Computed values

H diffusion along the coincidence interface of Ru(0001) with bcc Ta(110), near-coincidence match 6:5, rotated through 19.5°, Ta layer strained in plane by 0.2% and -1.8% by r2SCAN (remark: this method missed its lab check; an idealized interface; the defect probably lies lower away from the interface; a lower state lies just beyond the searched zone) => energy of the H interstitial relative to the lowest-energy H configuration there 0.00 eV